Compound, Space group, System, Functional, Static k value
ScInN2, Pmn21, +2.4% uniaxial strain along [001], r²SCAN, 11.9